First-principles data

[DFT-r2SCAN] TiAlN2 [I4_1/amd, #141], Ag interstitial (Ag_i), an ordered alloy: net Bader charge of silver = -0.13 e, magnetic moment on the Ag atom = 0.0 μ_B, relaxation volume = 28.0 Å^3, d_min(Ag-N) = 1.96 angstrom, d_min(Ag-Al) = 2.20 angstrom, d_min(Ag-Ti) = 2.40 angstrom
[DFT-r2SCAN] titanium carbide (TiC) [Fm-3m, #225], Ag diffusion by exchange with a vacancy, on Ti's site, paired with a vacancy of Ti: Bader charge on Ag at the saddle point = -0.14 e, local magnetic moment on Ag in the transition state = 0.0 μ_B, saddle-point relaxation volume = 12.9 Å^3, nearest silver-carbon distance at the transition state = 2.01 angstrom, nearest silver-titanium distance at the transition state = 2.37 angstrom
[r2SCAN+rVV10] one Ag atom on free-standing graphene with a six-atom hole (one ring) whose 6 rim atoms are replaced by N, where it lands: Ag Bader charge = 0.69 e, local magnetic moment on the Ag atom from Hirshfeld partitioning = 0.00 μ_B, net magnetic moment (spin) = 0 μ_B, d_min(Ag–N) = 2.52 angstrom
[DFT-r2SCAN] Ag at an Ta site in a-Ta4N5, mean over sites (remark: a learned potential made the glass): Ag Bader charge = 0.32 e, Bader atomic volume of Ag = 16.8 Å^3, magnetic moment on Ag = 0.0 μ_B, nearest-neighbour distance from Ag = 2.25 angstrom
[DFT-r2SCAN] Ag at an Ta site in a-Ta75Si25, mean over sites (remark: a learned potential made the glass): Ag Bader charge = -0.81 e, Bader atomic volume of Ag = 17.9 Å^3, magnetic moment on Ag = 0.0 μ_B, nearest-neighbour distance from Ag = 2.46 angstrom
[DFT-r2SCAN] monoclinic hafnium oxide, Ag interstitial (Ag_i), charge +3, atom: Ag with 4 O at 1.97 to 1.98 Å and 2 Hf at 2.63 Å, part of the defect: QTAIM atomic charge of Ag in the ground state = 1.01 e
[DFT-r2SCAN] hafnium nitride (HfN) [Fm-3m, #225], Ag diffusion by exchange with a vacancy, on N's site, paired with a vacancy of N: Bader charge on Ag in the most stable configuration = -1.52 e, magnetic moment of Ag in the lowest-energy state = 0.0 μ_B, relaxation volume in the lowest-energy state = 16.1 Å^3, minimum Ag-Hf distance in the ground state = 2.48 angstrom, minimum Ag-N distance in the ground state = 3.22 angstrom
[DFT-r2SCAN] interstitially incorporated Ag in amorphous TiN, relaxed from the largest voids, mean over sites (remark: a learned potential made the glass): q_Bader(Ag) at the energy minimum = -0.37 e, V_B(Ag), relaxed site = 19.7 Å^3, magnetic moment of Ag at its equilibrium site = 0.0 μ_B, first-neighbour distance of the Ag atom at its local energy minimum = 2.25 angstrom
[r2SCAN+rVV10] one Ag atom on free-standing monolayer h-BN with a four-atom hole (one B and its three neighbours), where it lands: Ag Bader charge = -0.03 e, local magnetic moment on the Ag atom from Hirshfeld partitioning = 0.54 μ_B, net magnetic moment (spin) = 1 μ_B, d_min(Ag–B) = 2.35 angstrom
[DFT-r2SCAN] ruthenium (Ru) [P6_3/mmc, #194], Ag on Ru's site at the I2 stacking fault on (0001): Bader charge on Ag at the site closest to the fault plane = -0.11 e, nearest-neighbor distance of Ag on the site nearest the fault plane = 2.731 angstrom, net atomic charge of Ag from Bader analysis, far from the fault = -0.12 e, nearest-neighbor distance of Ag far from the fault = 2.7 angstrom, ΔV_rel at a site remote from the fault plane = 3.1 Å^3